Calculated properties

r²SCAN+rVV10 run on Sr2ScGeSe5 (space group Cmc21) (remark: metallic, and in good metals electrons carry most of the heat) finished: K/μ = 1.78, P-wave velocity VP = 4.00 km s⁻¹, shear wave velocity = 2.27 km s⁻¹, average speed of sound = 2.52 km s⁻¹, Debye temperature θD = 253 K, theoretical minimum κL = 0.54 W/m·K